Relaxed structures from a DFT study of Zn on Al's site at the Sb core of the 30° Shockley partial in AlSb (F-43m)

They can include metastable forms and reference structures, such as a clean host or a free molecule. Learned potentials proposed many of the starting structures, and made any amorphous part.

The defect in the dipole's cell (Al287Sb288Zn, charge -3), relaxed in r2SCAN:
576
Lattice="23.3494 -21.4254 1.0394 22.1577 21.4254 -0.9375 0 0 17.4789" pbc="T T T"
Sb 13.613 10.236 -0.404
Al 16.146 11.122 -0.265
Al 31.3 11.154 -0.325
Sb 18.724 6.672 -0.216
Sb 26.313 6.672 -0.179
Al 21.249 7.556 -0.179
Al 28.827 7.562 -0.237
Sb 21.229 10.233 -0.191
Sb 28.796 10.231 -0.239
Al 23.753 11.124 -0.183
Sb 16.181 13.806 -0.235
Al 18.718 14.692 -0.155
Al 26.283 14.697 -0.172
Al 26.386 4 -0.12
Sb 23.761 13.799 -0.142
Sb 18.781 17.369 -0.061
Sb 26.316 17.369 -0.086
Al 16.537 0.442 0.029
Al 24.024 0.434 0.036
Al 21.318 18.277 -0.031
Sb 14.075 -0.484 0.068
Al 14.136 -3.154 0.284
Al 29.268 -3.12 0.252
Sb 31.913 -7.564 0.42
Sb 34.465 -3.91 0.415
Al 11.695 -6.853 0.501
Al 34.445 -6.618 0.522
Sb 11.707 -4.231 0.507
Sb 9.142 -7.62 0.651
Al 6.671 -3.134 0.788
Al 37.026 -3.067 0.91
Sb 6.729 -0.455 0.995
Al 4.273 0.471 1.065
Sb 44.844 -0.467 1.176
Al 42.364 0.448 1.237
Sb 4.609 3.133 1.331
Sb 37.195 -0.405 1.369
Al 7.207 3.955 1.383
Sb 7.255 6.654 1.501
Al 37.579 4.08 1.623
Sb 37.622 6.741 1.67
Al 9.814 7.527 1.667
Sb 12.432 3.049 1.787
Sb 35.07 3.261 1.811
Al 32.587 7.623 1.805
Sb 32.573 10.279 1.833
Al 12.341 11.16 1.753
Sb 14.902 6.657 1.853
Sb 30.094 6.68 1.94
Sb 17.427 10.235 1.932
Sb 10.442 -0.68 2.013
Al 14.934 3.964 1.956
Al 30.157 4.005 2.004
Sb 22.528 6.672 2.013
Al 17.428 7.551 1.953
Al 25.047 7.56 2.006
Sb 25.018 10.233 1.997
Al 19.957 11.122 1.992
Al 27.536 11.125 1.955
Sb 19.977 13.801 2.032
Sb 27.534 13.793 1.994
Sb 32.742 -0.453 2.118
Sb 20.08 3.113 2.059
Sb 27.652 3.108 2.069
Al 22.595 3.997 2.075
Al 22.506 14.695 2.052
Sb 22.555 17.37 2.143
Al 25.081 18.282 2.12
Sb 17.773 -0.458 2.245
Sb 25.304 -0.46 2.227
Al 12.836 0.446 2.236
Al 20.259 0.443 2.221
Al 27.812 0.435 2.184
Sb 20.388 -18.298 2.399
Al 22.912 -17.393 2.364
Sb 22.991 -14.716 2.443
Sb 22.932 -4.017 2.378
Al 17.885 -3.127 2.388
Al 25.452 -3.132 2.381
Al 17.976 -13.806 2.509
Al 25.525 -13.827 2.455
Sb 17.981 -11.137 2.539
Sb 25.55 -11.148 2.483
Al 20.498 -10.25 2.487
Al 28.088 -10.27 2.535
Sb 20.475 -7.578 2.471
Sb 28.075 -7.588 2.501
Al 15.435 -6.708 2.535
Al 22.994 -6.691 2.451
Sb 15.393 -4.041 2.471
Sb 30.565 -4.013 2.479
Al 33.091 -3.078 2.531
Al 30.608 -6.692 2.58
Al 35.056 0.72 2.618
Sb 33.164 -11.19 2.689
Al 12.951 -10.313 2.663
Sb 12.95 -7.668 2.681
Sb 35.715 -7.562 2.739
Al 10.433 -3.277 2.651
Al 7.889 -6.73 2.856
Sb 7.9 -4.073 2.933
Al 38.263 -6.707 2.979
Sb 38.322 -4.025 3.072
Al 8.198 0.386 3.135
Al 40.886 -3.148 3.175
Sb 3.025 -0.461 3.223
Al 0.551 0.457 3.293
Sb 41.14 -0.478 3.413
Al 38.647 0.394 3.514
Sb 8.525 3.046 3.576
Sb 38.799 3.096 3.756
Al 11.121 3.868 3.926
Sb 11.075 6.59 3.898
Al 36.366 7.631 3.873
Al 33.868 4.187 4.006
Sb 33.829 6.826 4
Al 13.603 7.533 4.014
Sb 13.611 10.237 3.964
Al 31.312 11.15 4.039
Al 28.831 7.573 4.129
Sb 28.8 10.242 4.129
Al 16.147 11.127 4.105
Sb 16.174 13.815 4.139
Sb 16.277 3.108 4.171
Sb 31.426 3.111 4.176
Al 18.792 3.998 4.23
Al 26.381 3.998 4.247
Sb 18.727 6.675 4.152
Sb 26.318 6.673 4.189
Al 21.252 7.559 4.191
Sb 21.233 10.235 4.178
Al 23.757 11.128 4.186
Sb 23.769 13.803 4.225
Al 18.715 14.695 4.221
Al 26.291 14.704 4.193
Al 31.523 0.414 4.328
Sb 23.872 3.107 4.273
Sb 18.776 17.373 4.323
Sb 26.336 17.376 4.272
Al 21.316 18.279 4.348
Sb 21.517 -0.452 4.425
Sb 29.025 -0.46 4.411
Al 16.487 0.441 4.403
Al 24.024 0.435 4.399
Sb 24.155 -18.292 4.541
Sb 14.013 -0.476 4.475
Al 19.142 -17.403 4.603
Al 26.703 -17.395 4.556
Sb 26.786 -14.715 4.64
Al 21.737 -13.827 4.638
Sb 24.265 -7.585 4.643
Sb 19.143 -4.013 4.587
Sb 26.734 -4.026 4.588
Al 14.117 -3.143 4.644
Al 21.652 -3.124 4.551
Al 29.258 -3.124 4.63
Sb 19.216 -14.723 4.677
Al 29.342 -13.855 4.708
Sb 29.366 -11.161 4.731
Sb 21.756 -11.149 4.668
Al 24.282 -10.261 4.666
Al 16.718 -10.244 4.733
Sb 16.692 -7.577 4.724
Al 19.204 -6.685 4.654
Al 26.793 -6.701 4.671
Sb 14.207 -11.137 4.85
Al 31.905 -10.263 4.846
Sb 31.916 -7.563 4.79
Sb 34.481 -3.912 4.78
Al 11.675 -6.756 4.852
Al 34.451 -6.621 4.888
Sb 11.653 -4.11 4.855
Sb 9.15 -7.618 5.015
Al 6.693 -3.118 5.151
Al 35.11 0.72 5.234
Al 37.063 -3.104 5.261
Sb 6.804 -0.44 5.297
Al 4.328 0.461 5.384
Sb 44.826 -0.464 5.581
Sb 37.418 -0.477 5.722
Al 42.328 0.442 5.65
Sb 4.631 3.127 5.684
Al 7.227 3.949 5.757
Sb 7.256 6.65 5.858
Al 37.603 4.082 5.957
Sb 37.631 6.742 6.027
Sb 35.112 3.237 6.134
Al 9.808 7.518 6.052
Al 12.344 11.157 6.125
Sb 10.298 -0.604 6.225
Sb 12.436 3.046 6.204
Sb 14.907 6.667 6.231
Al 32.582 7.647 6.212
Sb 32.568 10.304 6.223
Al 14.951 3.98 6.32
Al 30.148 4.017 6.341
Sb 30.091 6.693 6.31
Al 17.438 7.555 6.323
Sb 17.43 10.237 6.3
Al 27.538 11.13 6.325
Sb 20.081 3.112 6.436
Sb 27.646 3.112 6.438
Sb 22.529 6.672 6.384
Al 25.048 7.561 6.374
Sb 25.02 10.235 6.367
Al 19.963 11.123 6.36
Sb 19.988 13.8 6.399
Sb 27.536 13.799 6.363
Al 22.517 14.699 6.42
Sb 32.959 -0.393 6.472
Al 22.598 3.996 6.45
Sb 22.579 17.374 6.509
Al 25.111 18.287 6.485
Sb 25.277 -0.463 6.605
Sb 17.721 -0.448 6.63
Al 12.676 0.387 6.625
Al 20.227 0.441 6.594
Al 27.772 0.438 6.578
Al 22.909 -17.397 6.739
Sb 22.927 -4.019 6.748
Sb 20.382 -18.301 6.774
Sb 22.992 -14.718 6.816
Al 25.527 -13.828 6.827
Sb 20.473 -7.577 6.838
Al 22.991 -6.692 6.82
Sb 15.361 -4.018 6.849
Sb 30.591 -3.991 6.844
Al 17.861 -3.119 6.763
Al 25.445 -3.133 6.752
Al 17.981 -13.801 6.874
Sb 17.982 -11.133 6.905
Sb 25.554 -11.147 6.853
Al 28.091 -10.264 6.901
Al 20.499 -10.248 6.856
Sb 28.087 -7.58 6.869
Al 15.416 -6.685 6.91
Al 30.621 -6.677 6.949
Al 33.122 -3.044 6.889
Al 12.931 -10.243 7.042
Al 10.389 -3.107 7.017
Sb 33.168 -11.199 7.053
Sb 12.906 -7.578 7.062
Sb 35.711 -7.564 7.112
Al 7.89 -6.72 7.217
Sb 7.908 -4.068 7.293
Al 38.258 -6.705 7.361
Sb 38.305 -4.021 7.469
Al 8.222 0.408 7.488
Al 40.866 -3.139 7.556
Sb 3.119 -0.457 7.584
Al 0.629 0.451 7.653
Sb 41.048 -0.461 7.826
Al 38.546 0.472 7.966
Sb 8.497 3.068 7.968
Sb 38.781 3.147 8.136
Al 36.365 7.618 8.228
Al 11.079 3.895 8.316
Al 33.865 4.063 8.348
Sb 11.073 6.607 8.282
Sb 13.612 10.238 8.338
Sb 33.853 6.734 8.355
Al 13.606 7.536 8.395
Al 31.304 11.183 8.415
Sb 16.258 3.107 8.545
Sb 31.39 3.137 8.533
Sb 18.724 6.674 8.526
Al 28.829 7.575 8.503
Sb 21.233 10.236 8.549
Sb 28.801 10.248 8.501
Al 16.151 11.121 8.475
Sb 16.183 13.806 8.505
Al 31.604 0.473 8.614
Sb 23.878 3.108 8.645
Al 18.782 3.995 8.601
Al 26.387 4.004 8.619
Sb 26.316 6.678 8.561
Al 21.251 7.558 8.563
Al 23.759 11.13 8.556
Sb 23.773 13.806 8.597
Al 18.723 14.692 8.585
Al 26.297 14.708 8.566
Sb 29.098 -0.45 8.743
Sb 18.791 17.369 8.679
Sb 26.346 17.381 8.651
Al 21.332 18.277 8.708
Sb 21.507 -0.456 8.787
Al 16.409 0.438 8.796
Al 24.009 0.435 8.773
Sb 24.178 -18.294 8.903
Al 26.725 -17.401 8.917
Al 21.645 -3.127 8.919
Sb 13.905 -0.463 8.878
Al 19.143 -17.396 8.977
Sb 19.216 -14.717 9.046
Sb 26.793 -14.72 9.007
Al 21.738 -13.825 9.008
Sb 21.759 -11.147 9.035
Al 24.285 -10.258 9.034
Sb 24.269 -7.581 9.01
Al 19.198 -6.688 9.02
Al 26.798 -6.697 9.037
Sb 19.135 -4.017 8.95
Sb 26.744 -4.019 8.953
Al 14.081 -3.124 9.032
Al 29.27 -3.118 8.991
Al 29.344 -13.852 9.072
Sb 29.366 -11.16 9.095
Al 16.713 -10.249 9.097
Sb 16.685 -7.581 9.085
Sb 14.198 -11.142 9.198
Al 31.908 -10.271 9.214
Sb 31.914 -7.569 9.159
Al 11.632 -6.644 9.249
Sb 34.465 -3.914 9.154
Al 34.446 -6.622 9.261
Sb 11.574 -3.971 9.258
Sb 9.137 -7.586 9.392
Al 6.716 -3.139 9.524
Al 37.025 -3.07 9.65
Sb 6.917 -0.464 9.672
Al 4.421 0.451 9.77
Sb 44.872 -0.468 9.918
Al 42.384 0.446 9.979
Sb 37.189 -0.408 10.109
Sb 4.636 3.128 10.059
Al 7.209 3.993 10.141
Sb 7.251 6.681 10.233
Al 37.578 4.08 10.356
Sb 37.623 6.741 10.395
Al 9.807 7.527 10.443
Sb 35.07 3.261 10.548
Al 32.587 7.635 10.543
Al 12.345 11.16 10.5
Sb 12.399 3.036 10.57
Sb 14.897 6.654 10.611
Sb 32.569 10.294 10.571
Al 14.929 3.961 10.698
Al 30.158 4.01 10.742
Sb 30.096 6.687 10.677
Al 17.43 7.548 10.698
Al 25.047 7.562 10.746
Sb 17.426 10.233 10.674
Sb 25.02 10.236 10.737
Al 19.958 11.123 10.731
Al 27.538 11.133 10.697
Sb 27.538 13.802 10.739
Sb 20.079 3.11 10.802
Sb 27.655 3.11 10.808
Al 22.595 3.996 10.816
Sb 22.528 6.671 10.755
Sb 19.983 13.802 10.771
Al 22.514 14.7 10.79
Sb 32.74 -0.454 10.855
Al 27.813 0.437 10.918
Sb 22.574 17.376 10.883
Al 25.106 18.29 10.858
Sb 17.726 -0.455 10.978
Sb 25.307 -0.461 10.955
Al 20.226 0.438 10.952
Sb 20.397 -18.299 11.135
Al 22.921 -17.397 11.098
Sb 22.932 -4.018 11.111
Al 17.857 -3.124 11.126
Al 25.452 -3.132 11.117
Al 12.593 0.381 11.074
Sb 22.997 -14.719 11.181
Al 17.977 -13.805 11.244
Al 25.53 -13.829 11.194
Sb 25.552 -11.15 11.221
Al 20.499 -10.25 11.222
Sb 20.475 -7.578 11.201
Sb 28.077 -7.59 11.238
Al 22.994 -6.691 11.186
Sb 15.358 -4.028 11.21
Sb 30.565 -4.014 11.216
Sb 17.981 -11.136 11.27
Al 28.089 -10.272 11.27
Al 15.416 -6.692 11.273
Al 30.609 -6.693 11.318
Al 33.091 -3.079 11.269
Sb 33.169 -11.192 11.427
Al 12.93 -10.247 11.387
Sb 12.904 -7.583 11.399
Al 35.052 0.721 11.356
Sb 35.717 -7.563 11.479
Al 10.401 -3.1 11.548
Al 7.893 -6.715 11.606
Al 38.265 -6.708 11.72
Sb 7.912 -4.061 11.691
Sb 38.324 -4.026 11.811
Al 40.888 -3.149 11.912
Sb 3.118 -0.452 11.941
Al 8.13 0.448 11.915
Al 0.618 0.449 12.018
Sb 41.141 -0.478 12.145
Al 38.647 0.396 12.248
Sb 10.48 -0.584 12.318
Sb 8.46 3.103 12.343
Sb 38.801 3.097 12.489
Al 36.365 7.629 12.591
Al 11.069 3.871 12.71
Al 33.867 4.186 12.743
Sb 11.063 6.594 12.665
Sb 33.829 6.825 12.734
Sb 13.609 10.233 12.711
Al 13.593 7.527 12.774
Al 16.145 11.124 12.848
Al 31.31 11.146 12.783
Sb 16.266 3.095 12.913
Sb 31.426 3.11 12.913
Sb 18.722 6.671 12.897
Sb 26.318 6.672 12.928
Al 21.248 7.557 12.932
Al 28.831 7.571 12.869
Sb 21.231 10.233 12.918
Sb 28.799 10.24 12.87
Al 23.755 11.127 12.926
Sb 16.175 13.813 12.879
Al 26.29 14.704 12.938
Sb 23.874 3.106 13.011
Al 18.782 3.993 12.966
Al 26.383 3.998 12.986
Sb 23.768 13.802 12.966
Al 18.715 14.695 12.959
Sb 26.333 17.377 13.026
Sb 21.527 -0.455 13.139
Sb 29.024 -0.461 13.146
Al 24.03 0.434 13.126
Al 31.521 0.413 13.065
Sb 18.777 17.373 13.06
Al 21.318 18.28 13.081
Sb 14.013 -0.48 13.247
Al 16.491 0.428 13.177
Sb 24.166 -18.295 13.274
Al 19.145 -17.403 13.337
Al 26.711 -17.4 13.287
Sb 19.144 -4.018 13.31
Sb 26.735 -4.028 13.324
Al 21.652 -3.126 13.282
Sb 19.218 -14.723 13.411
Sb 26.791 -14.718 13.377
Al 21.739 -13.828 13.374
Sb 21.757 -11.15 13.403
Al 24.283 -10.262 13.403
Sb 16.694 -7.583 13.445
Sb 24.265 -7.585 13.379
Al 19.205 -6.688 13.384
Al 26.794 -6.704 13.409
Al 14.11 -3.144 13.412
Al 29.258 -3.125 13.367
Al 29.342 -13.845 13.458
Sb 29.365 -11.153 13.469
Sb 14.207 -11.14 13.546
Al 16.72 -10.248 13.463
Sb 31.917 -7.561 13.527
Sb 34.481 -3.91 13.518
Al 31.907 -10.261 13.588
Al 11.675 -6.762 13.643
Al 34.451 -6.619 13.628
Sb 11.644 -4.12 13.664
Sb 9.148 -7.622 13.764
Al 6.693 -3.124 13.899
Al 37.064 -3.102 13.998
Al 35.108 0.721 13.97
Sb 6.812 -0.446 14.07
Al 4.341 0.462 14.167
Sb 44.838 -0.461 14.292
Al 42.336 0.444 14.374
Sb 4.609 3.134 14.429
Sb 37.417 -0.474 14.457
Al 7.185 3.985 14.538
Sb 7.253 6.678 14.61
Al 37.603 4.083 14.689
Sb 37.629 6.743 14.752
Al 9.814 7.53 14.835
Sb 35.113 3.237 14.871
Al 32.581 7.633 14.95
Al 12.34 11.163 14.87
Sb 12.37 3.024 14.961
Al 14.896 3.93 15.049
Sb 14.885 6.633 14.983
Sb 30.089 6.684 15.048
Sb 17.422 10.224 15.041
Sb 32.57 10.286 14.96
Al 30.147 4.01 15.08
Sb 22.529 6.671 15.122
Al 17.415 7.537 15.065
Al 25.047 7.558 15.112
Sb 25.015 10.23 15.106
Al 19.954 11.114 15.1
Al 27.534 11.119 15.066
Sb 19.98 13.793 15.138
Sb 27.526 13.786 15.108
Sb 32.956 -0.392 15.211
Sb 20.084 3.111 15.17
Sb 27.645 3.108 15.177
Al 22.598 3.997 15.187
Al 22.508 14.694 15.159
Sb 22.563 17.369 15.249
Al 25.089 18.284 15.228
Sb 17.801 -0.462 15.348
Sb 25.276 -0.465 15.338
Al 20.281 0.442 15.322
Al 27.772 0.434 15.315
Al 12.634 0.388 15.395
Sb 20.384 -18.3 15.51
Al 22.913 -17.397 15.472
Sb 22.928 -4.02 15.481
Al 17.887 -3.132 15.497
Al 25.446 -3.135 15.488
Sb 22.993 -14.718 15.552
Al 17.982 -13.804 15.608
Al 25.528 -13.829 15.564
Sb 17.982 -11.136 15.638
Sb 25.554 -11.147 15.592
Al 20.499 -10.25 15.591
Al 28.092 -10.265 15.646
Sb 20.473 -7.579 15.571
Sb 28.085 -7.58 15.609
Al 15.44 -6.713 15.646
Al 22.992 -6.693 15.556
Sb 15.394 -4.047 15.578
Sb 30.59 -3.991 15.582
Al 33.122 -3.043 15.627
Al 30.621 -6.677 15.687
Sb 33.165 -11.188 15.793
Al 12.952 -10.317 15.764
Sb 12.955 -7.675 15.775
Sb 35.711 -7.559 15.851
Al 10.405 -3.275 15.902
Al 7.881 -6.745 15.965
Al 38.257 -6.702 16.099
Sb 7.879 -4.092 16.056
Sb 38.304 -4.018 16.206
Al 40.864 -3.136 16.291
Sb 3.067 -0.459 16.323
Al 7.983 0.483 16.317
Al 0.591 0.456 16.385
Sb 10.371 -0.666 16.498
Sb 41.048 -0.457 16.551
Al 38.547 0.477 16.699
Sb 8.489 3.092 16.691
Sb 38.779 3.153 16.874
Zn 11.062 3.89 17.05
Sb 11.064 6.566 17.022
Al 36.373 7.592 16.968
Al 33.865 4.057 17.088
Sb 33.855 6.725 17.095
Al 13.563 7.531 17.13
Sb 16.26 3.103 17.274
Sb 31.389 3.133 17.273
Al 18.779 3.994 17.332
Al 31.602 0.47 17.355
Sb 23.877 3.106 17.383
Sb 21.529 -0.457 17.531
Sb 29.094 -0.452 17.484
Sb 24.162 -18.292 17.647
Al 19.142 -17.394 17.714
Al 26.707 -17.396 17.664
Sb 26.788 -14.716 17.749
Al 21.736 -13.824 17.745
Sb 24.266 -7.581 17.749
Sb 19.153 -4.025 17.689
Sb 26.741 -4.019 17.693
Al 21.658 -3.128 17.658
Sb 19.213 -14.715 17.785
Al 29.342 -13.852 17.829
Sb 29.365 -11.159 17.843
Sb 21.756 -11.146 17.774
Al 16.72 -10.263 17.837
Al 24.283 -10.259 17.773
Sb 16.701 -7.596 17.826
Al 19.21 -6.695 17.76
Al 26.797 -6.697 17.778
Sb 14.213 -11.177 17.937
Al 31.906 -10.264 17.956
